{"compound": "HfO2 with the monoclinic P21/c structure, Dy acceptors on 6.25% of the cation sublattice, O-site vacancies (1.56%) providing charge compensation", "system": "stress-free, one quasi-random Hf30Dy2O63 cell", "method": "r2SCAN+rVV10", "density (ρ) [g/cm³]": 9.979, "effective frequency of the polar phonons [cm-1]": 342}
{"compound": "amorphous In-Ga-Zn oxide (In:Ga:Zn = 1:1:2)", "system": "Ga atom (bonded to 4 O; 3.63 Å from the defect) at an O vacancy holding one H (charge +1; as H on metal; the missing O was bonded to 1 In, 1 Ga and 2 Zn; nearest metals Zn at 2.0 Å, Zn at 2.0 Å, In at 2.2 Å, Ga at 2.5 Å and Zn at 3.4 Å)", "method": "r2SCAN meta-GGA", "remark": "such values missed their lab check; a learned potential made the glass", "⁷¹Ga C_Q [MHz]": 11.1, "electric field gradient asymmetry parameter": 0.84}
{"compound": "Zn grown pseudomorphically on Cu(110)", "system": "3 monolayers", "method": "r2SCAN+rVV10", "work function [eV]": 4.52, "nearest-neighbor distance from the first layer to substrate Cu [angstrom]": 2.55, "q_Bader per atom (first layer) [e]": 0.08, "top-layer spin magnetic moment per atom (Hirshfeld, absolute value) [μ_B]": 0.00}
{"compound": "monoclinic HfO2", "space_group": "P21/c", "system": "Fe on Hf's site, charge +2, spin 3, about C1 symmetry, nucleus: O with 1 Fe at 1.80 Å and 2 Hf at 2.16 to 2.18 Å, 1.8 Å from the atom with the most spin", "method": "PBEsol on HSE06 geometries", "remark": "a lower, rearranged state exists; not a gapped ground state in this method", "¹⁷O A_iso [MHz]": -3.55, "axial component of the ¹⁷O hyperfine tensor, (A∥ − A_iso)/2 [MHz]": -3.72, "CQ(¹⁷O) [MHz]": -3.44, "atomic spin population (Voronoi partitioning) [electrons]": 0.233}
{"compound": "a 5-layer stack of MoS2 in AbA BcB CaC AbA BcB stacking", "system": "sites lettered from the bottom, anions in capitals", "method": "optB86b-vdW", "remark": "not checked against measurements", "VB edge position relative to E_vac on the upper side [eV]": -5.590, "EC − E_vac,top [eV]": -4.659}
{"compound": "TiSi2 (titanium disilicide)", "space_group": "Fddd", "system": "vacancy-mediated migration of Au, on Si's site, paired with a vacancy of Si, axes a < b < c, rich limits set by the pure elements or spontaneous vacancies, ignoring other compounds", "method": "r2SCAN meta-GGA", "remark": "this method missed its lab check; diffusion in real samples may be far faster", "activation energy of diffusion with equilibrium vacancies, Ti-rich [eV]": 2.04, "activation energy of diffusion with equilibrium vacancies, Si-rich [eV]": 2.83}
{"compound": "adsorbed NH3 on bare Al(111)", "system": "coverage 0.91 per nm², intact", "method": "r2SCAN+rVV10", "adsorption-induced work function change [eV]": -0.83}
{"compound": "polar orthorhombic (Pca21) ZrO2 with Ca on 3.12% of the cation sites, compensating vacancies on 1.56% of the O sites and uncompensated vacancies on 1.56% of the O sites", "system": "stress-free, one quasi-random Zr31CaO62 cell", "method": "HSE06 on r2SCAN+rVV10 geometries", "remark": "not checked against measurements", "calculated band gap (counting any defect levels) [eV]": 2.28}
{"compound": "Al2O3 on the As-terminated In0.5Ga0.5As(001) surface", "system": "As atom (bonded to 1 As at 2.52 Å, 1 Ga at 2.53 Å and 1 In at 2.63 Å; 1.0 Å into the In0.5Ga0.5As from the interface) in a stack", "method": "HSE06 hybrid DFT", "remark": "one small model of the interface; the alloy is an ordered stand-in", "q_As (IAO, ground state) [e]": -0.14}
{"compound": "polar Pca2₁ phase of ZrO2 with 6.25 cat.% Ba and 6.25 cat.% W", "system": "stress-free, one quasi-random Zr28Ba2W2O64 cell", "method": "DFT (PBEsol)", "remark": "not checked against measurements", "calculated band gap (counting any defect levels) [eV]": 2.55}
{"compound": "CCHCHC(O)CHC* + O* -> CCHC(O)CHCC* + OH* on Mo (110)", "method": "harmonic transition-state theory on optB88-vdW//rev-vdW-DF2", "remark": "the same calculation in rev-vdW-DF2 missed its lab check on barriers", "log10 of the forward rate constant in s⁻¹ at 200 °C, per site at unit coverages": -7.2, "log10 of the forward rate constant in s⁻¹ at 300 °C, per site at unit coverages": -3.6, "log10 of the forward rate constant in s⁻¹ at 400 °C, per site at unit coverages": -1.1, "log10 of the reverse reaction rate per site in s⁻¹ at unit coverages and 300 °C": 5.6}
{"compound": "adsorbate-free Ru(0001)", "system": "surface Ru atom (bonded to H and 9 Ru, and to C and Si of the adsorbate; 0.1 Å above the adsorbate-free surface's top heavy atom) beside reacted SiMe3Cl (split into C3H9Si (on Ru) and Cl (on Ru)), coverage 0.99 per nm²", "method": "r2SCAN ΔSCF on r2SCAN+rVV10 geometries", "remark": "its lab check passed, but had no case like this; other products may be lower", "binding energy of the Ru 3d5/2 photoemission line (zero at the Fermi level, calibrated using one measured line) [eV]": 279.69, "ΔBE(Ru 3d5/2) vs. the substrate peak [eV]": -0.31, "initial-state contribution to the substrate-referenced ruthenium 3d5/2 binding-energy shift [eV]": -0.26, "relaxation contribution to the Ru 3d5/2 chemical shift with respect to the substrate peak [eV]": -0.05}
{"compound": "gas-phase dissociation V(O)Me3 → V(O)Me2 + CH3", "method": "ωB97M-V//ωB97X-D3(BJ)", "remark": "not checked against measurements", "energy required to break the bond at T = 0 K [eV]": 2.33}
{"compound": "H atom transfer from adsorbed TaH3 to the Si-terminated TaSi2(10-12) surface, leaving TaH2*", "method": "harmonic transition-state theory on RPBE//rev-vdW-DF2", "remark": "the surface itself rearranges", "log10(kf/s⁻¹) at 200 °C": 11.5, "log10(kf/s⁻¹) at 300 °C": 11.8, "log10(kf/s⁻¹) at 400 °C": 12.0, "log10 of the reverse reaction rate per site in s⁻¹ at unit coverages and 300 °C": 12.0}
{"compound": "the gas-phase dissociative ionization e⁻ + Hf(OMe)4(PH3) → Hf(OMe)3(PH3)⁺ + OCH3 + 2 e⁻", "method": "B2GP-PLYP-D3(BJ)//ωB97X-D3(BJ)", "remark": "not checked against measurements", "thermodynamic energy threshold E_thr at 0 K [eV]": 9.45}
{"compound": "unsupported (-111) nanosheet comprising 6 cationic layers of m-HfO2 (P21/c)", "system": "bare, doped with 1 Nb for Hf and 1 N for O per 44 Å² cell, dopants in the second cation layer", "method": "r2SCAN on r2SCAN+rVV10 geometries", "remark": "not checked against measurements", "solution energy (taking up monoclinic NbON and giving off monoclinic HfO2) [eV per Nb]": 0.389, "change in vacuum-level offset upon doping (face nearer the dopants minus far face) [eV]": 0.15}